DFT results

Q: What does Boltzmann equation in r²SCAN+rVV10 give for Ge2Se3 (R-3m) (remark: without scattering by electrons; metallic, and in good metals electrons carry most of the heat; the lattice part leaves out scattering by electrons, so may be too high)?
A: The κ_lat anisotropy (most conductive over least conductive direction) at T = 300 K in r2SCAN with a dispersion correction is 4.88, the smallest principal value of the lattice thermal conductivity tensor at 300 K from the Boltzmann transport equation with r²SCAN is 0.81 W/m·K and the κl,avg (300 K, phonon BTE, r2SCAN) is 2.91 W/m·K.

Task: estimate the Boltzmann equation in r²SCAN+rVV10 result for InCu3Te4 (P-4m2) (remark: without scattering by electrons; metallic, and in good metals electrons carry most of the heat; the lattice part leaves out scattering by electrons, so may be too high).
Answer: κ_lat anisotropy (most conductive over least conductive direction) at T = 300 K in r2SCAN with a dispersion correction 1.5, smallest principal value of the lattice thermal conductivity tensor at 300 K from r²SCAN with van der Waals interactions 4.50 W/m·K and κl,avg (300 K, phonon BTE, r2SCAN) 6.01 W/m·K

Q: What does Boltzmann equation in r²SCAN+rVV10 give for InAsTe3 (P2_1/m) (remark: without scattering by electrons)?
A: The κ_lat anisotropy (most conductive over least conductive direction) at T = 300 K in r2SCAN with a dispersion correction is 3.38, the smallest principal value of the lattice thermal conductivity tensor at 300 K from the Boltzmann transport equation with r²SCAN is 0.47 W/m·K and the κl,avg (300 K, phonon BTE, r2SCAN) is 1.11 W/m·K.

Task: estimate the Boltzmann equation in r²SCAN+rVV10 result for SnZnCuAgTe4 (I-4) (remark: without scattering by electrons).
Answer: κ_lat anisotropy (most conductive over least conductive direction) at T = 300 K in r2SCAN with a dispersion correction 1.21, smallest principal value of the lattice thermal conductivity tensor at 300 K from r²SCAN with van der Waals interactions 2.99 W/m·K and κl,avg (300 K, phonon BTE, r2SCAN) 3.41 W/m·K